r2SCAN predicts that RbNb4O6 in P4/mmm has an average screening contribution to the O 1s shift of 0.56 eV. r2SCAN predicts that Mo5SiB2 (T2) has a solar absorptance of a flat surface of 33 %, a −ε1/ε2 at 633 nm of 0.54, an optical reflectivity at a wavelength of 633 nm of 63 %, a visible light transmittance of a film 10 nm thick of 28 %, a polarization contrast in reflectance at 633 nm of 0 points and a second-largest principal plasma energy ħω_p as a fraction of the largest of 0.91. r2SCAN predicts that CaZn2 in P6/mmm has a theoretical density of 4.40 g cm⁻³, a ΔE vs. competing phases of 28 meV atom⁻¹, a crystal binding energy relative to isolated atoms of 1.96 eV atom⁻¹ and a DOS at the Fermi level of 0.62 per eV per atom. r2SCAN predicts that LiCaGa in Pnma has a heat of formation of -0.33 eV atom⁻¹. HSE06 gives RbNa3TiS4 in R3m a cell volume per atom of 31.3 A^3/atom. linear response in PBEsol gives LiAuBi in F-43m a total EPC strength of 0.42. r2SCAN+rVV10 gives cubic RbPbF3 a min. optical phonon freq. of -100 cm-1 and a highest vibrational frequency of 384 cm-1. r2SCAN+rVV10 gives double perovskite Ba2MgTeO6 a highest hole effective mass in any crystal direction of 2.08 mₑ, a VB1–VB2 splitting at the VBM of 0.00 eV, a minimum direct CB1–CB2 splitting near the CBM of 2.69 eV, a minimum splitting between the top two valence bands near the VBM of 0.00 eV, a magnitude of the exchange splitting of the conduction band edge of 0.00 eV and an energy separation between the VBM and the opposite-spin valence band edge of 0.00 eV.